Calculated properties

PET-OMat-S (machine-learned potential) run on HfZrTiN3 (C2) finished: volume per atom = 11.2 Å³ per atom
SCAN run on face-centered cubic platinum, [001] axis strained uniaxially by +2% finished: in-plane ρ0 × λ (⊥ c) = 3.507 10⁻¹⁶ Ω m², ρλ along the c-axis = 3.610 10⁻¹⁶ Ω m², strain energy per atom = 2.281 meV per atom, uniaxial stress (tension positive) = 2.817 GPa
HSE12+SOC run on InGa3PSb3 (P3m1), +2% uniaxial strain along [0001], other dimensions held finished: theoretical direct gap Eg,dir = 0.258 eV, strain energy per atom = 4.409 meV per atom, uniaxial stress (tension positive) = 2.470 GPa
MS-B86bl run on NaAlSe₂ (R3̄m) finished: directionally averaged hole effective mass (harmonic mean) = 0.559 m₀
PET-OMat-S (machine-learned potential) run on In₆PSb₅ (Pmm2) finished: Voigt–Reuss–Hill shear modulus = 19.90 GPa, Hill-averaged Young's modulus = 51.11 GPa, isotropic Poisson ratio (VRH) = 0.284, calculated Vickers hardness (empirical relation) = 3.004 GPa, polycrystalline longitudinal elastic wave velocity vl = 3.529 km s⁻¹, polycrystalline transverse sound velocity = 1.937 km s⁻¹
DFT-r2SCAN run on CsScGeBr₆ (P312) (remark: without LO-TO splitting) finished: highest-frequency Γ mode without LO–TO splitting = 253 cm-1
DFT-PBEsol run on K₃Cu₃As₂ (R3̄m) finished: crystal density = 3.993 g cm⁻³, average nearest-neighbor distance ⟨dNN⟩ = 2.736 Å, unit-cell edge length a = 5.684 Å, c lattice constant = 20.41 Å, mean bond length between the As site and its 3 nearest neighbours = 2.336 Å
DFT-r2SCAN run on BaSrAlTaO₆ (F4̄3m) finished: crystal density = 7.156 g cm⁻³, average nearest-neighbor distance ⟨dNN⟩ = 2.119 Å, unit-cell edge length a = 7.889 Å, mean nearest-neighbour (NN) distance of strontium for a coordination number of 12 = 2.789 Å, mean nearest-neighbour (NN) distance of barium for a coordination number of 12 = 2.789 Å